Calculated properties

* ordered Cs0.75K0.25AcCl4 (R-3m, rhombohedral): PET-MAD-S 1.6 (machine-learned potential) G_VRH 8.21 GPa, Young's modulus (Voigt–Reuss–Hill average) 22.27 GPa, maximum zone-centre vibrational frequency of the computational cell 221.6 cm⁻¹, enthalpy of mixing ΔH_mix from the Fd-3m end members KAcCl4 and CsAcCl4 -0.616 meV per atom, νH 0.357, longitudinal wave velocity of the polycrystalline aggregate 3.060 km s⁻¹
* ordered SnSi1.5Ge0.5C2 (Imm2, orthorhombic): SevenNet-0 (machine-learned potential) (remark: doubtful: the cell is unstable against strain in DFT) G_VRH 53.66 GPa, Young's modulus (Voigt–Reuss–Hill average) 142.1 GPa, νH 0.324, longitudinal wave velocity of the polycrystalline aggregate 6.345 km s⁻¹, speed of sound (shear waves, polycrystal) 3.237 km s⁻¹, Debye characteristic temperature from elastic data 444.4 K